[optB86b-vdW] rhombohedral Ta5C2N3 [R-3m, #166] (remark: doubtful): mean density of states in a window of roughly ±0.2 eV centred on EF = 0.359 states/eV per atom
[DFT-PBE] trigonal Ge5Si2C [P3m1, #156], +3% strain along the [11-20] axis, no transverse cell relaxation (remark: doubtful): mean density of states in a window of roughly ±0.2 eV centred on EF = 0.068 states/eV per atom
[DFT-PBE] trigonal GaAlNAs [P3m1, #156], -1.5% uniaxial deformation along [0001]: mean density of states in a window of roughly ±0.2 eV centred on EF = 0.102 states/eV per atom, strain energy per atom = 2.165 meV per atom, longitudinal stress in uniaxial tension (+) or compression (−) = -2.756 GPa
[DFT-r2SCAN] rhombohedral TiCrCSi [R3m, #160], -4.5% strain along the [0001] axis, no transverse cell relaxation: mean density of states in a window of roughly ±0.2 eV centred on EF = 0.777 states/eV per atom, average Fermi velocity = 2.391 10⁵ m/s, strain energy per atom = 24.86 meV per atom, longitudinal stress in uniaxial tension (+) or compression (−) = -15.50 GPa
[revTPSS] PtCu6 [R-3m], at 10 GPa: mean density of states in a window of roughly ±0.2 eV centred on EF = 0.316 states/eV per atom
[r2SCAN+rVV10] orthorhombic CuGaO2 [Cmmm, #65], starting from Cmmm polymorph 1 (remark: doubtful): mean density of states in a window of roughly ±0.2 eV centred on EF = 0.212 states/eV per atom
[revTPSS] orthorhombic HfTi3C2N2 [Pmm2, #25]: mean density of states in a window of roughly ±0.2 eV centred on EF = 0.267 states/eV per atom
[PW91] trigonal NbRuCN [P3m1, #156]: mean density of states in a window of roughly ±0.2 eV centred on EF = 0.642 states/eV per atom, average Fermi velocity = 2.993 10⁵ m/s
[DFT-r2SCAN] orthorhombic CsNO [Amm2, #38]: mean density of states in a window of roughly ±0.2 eV centred on EF = 1.386 states/eV per atom, average Fermi velocity = 1.771 10⁵ m/s
[revTPSS] cubic ScTi3N4 [Pm-3m, #221], biaxially strained by +2% in the (001) plane: mean density of states in a window of roughly ±0.2 eV centred on EF = 0.395 states/eV per atom
[r2SCAN+D3(BJ)] orthorhombic Cu6AlPb [Pmm2, #25]: mean density of states in a window of roughly ±0.2 eV centred on EF = 0.285 states/eV per atom
[SCAN] PbHgSeTe [R3m]: mean density of states in a window of roughly ±0.2 eV centred on EF = 0.245 states/eV per atom, average Fermi velocity = 6.031 10⁵ m/s